Computed values

With DFT-PBEsol, we obtain for the neutral Li_i defect in double perovskite NiMoBa2O6 (40-atom cell) (remark: not the ground state) a calculated widest gap near the Fermi level of 0.703 eV and a calculated gap between filled and empty levels of 0.000 eV.
Calculations on the C_S defect (site 1 of 2) in 4H-ZnS (1 in 16) with hybrid DFT (HSE06) yield a calculated widest gap near the Fermi level of 2.184 eV, a calculated gap between filled and empty levels of 0.000 eV and a largest spin moment on one atom of 0.640 μB. Measurements on undoped ZnS (4H, P63mc) find a band gap of 3.85 eV.
With DFT (r2SCAN), we obtain for the neutral H_i defect in ordered In0.2Ga0.2Al0.6P (space group Cm, monoclinic) (30-atom cell) a calculated widest gap near the Fermi level of 0.966 eV and a calculated gap between filled and empty levels of 0.000 eV.
Calculations on 4H-SiC (space group P63mc) with GW (G₀W₀@r2SCAN) yield a calculated widest gap near the Fermi level of 3.211 eV and a calculated gap between filled and empty levels of 3.211 eV. As measured, it has a band gap of 3.3 eV (4H, approximate).
With HSE06+D3(BJ), we obtain for ordered PtS0.8SeTe0.2 (space group P3m1, trigonal) (remark: doubtful: the k-points may have missed a band edge, or a crossing of bands) a calculated widest gap near the Fermi level of 0.270 eV and a calculated gap between filled and empty levels of 0.270 eV.
Calculations on AlCs2F5 (space group P4/mmm, tetragonal) with DFT-PBEsol yield a calculated widest gap near the Fermi level of 6.024 eV and a calculated gap between filled and empty levels of 6.024 eV.
With evGW@r2SCAN, we obtain for the neutral V_Sn defect (site 1 of 2) in ordered Mg1.5Zn0.5SnO3 (space group Pm, monoclinic) (24-atom cell) (remark: doubtful) a calculated widest gap near the Fermi level of 2.204 eV.
Calculations on BiSb3Se4Te2 (space group Cm) with HSE06+D3(BJ) yield a calculated widest gap near the Fermi level of 0.635 eV and a calculated gap between filled and empty levels of 0.635 eV.
Calculations on the Ba_K defect in NiCuK2F6 (space group I4/mmm, tetragonal) (1 in 6) with vdW-DF yield a calculated widest gap near the Fermi level of 1.827 eV and a calculated gap between filled and empty levels of 0.000 eV.
Calculations on Cl substituting for Se (3-fold site) in RbTlCdSe2 (space group C2/m) (1 in 12) with hybrid DFT (HSE06) yield a calculated widest gap near the Fermi level of 1.959 eV and a calculated gap between filled and empty levels of 0.000 eV.
Calculations on the W_Bi defect in Bi2BaO6 (space group Fddd, orthorhombic) (1 in 8) with r2SCAN+rVV10+SOC yield a calculated widest gap near the Fermi level of 1.441 eV and a calculated gap between filled and empty levels of 0.000 eV. Experimentally, undoped Bi2BaO6 (P-31m) has an optical gap of 1.93 eV (diffuse reflectance).
With hybrid DFT (HSE06), we obtain for the H_O defect (site 3 of 4) in AlLa3O6 (space group Cmc21, orthorhombic) (1 in 24) a calculated widest gap near the Fermi level of 4.274 eV, a calculated gap between filled and empty levels of 1.190 eV, a net spin moment of the cell of 1 μB and a largest spin moment on one atom of 0.048 μB.